{"compound": "LuCu3S3", "space_group": "Cmc21", "method": "r²SCAN", "computed direct band gap [eV]": 1.07, "expt.": "LuCu3S3 (trigonal, P-3): band gap = 1.5 eV (thermal gap from conductivity)"}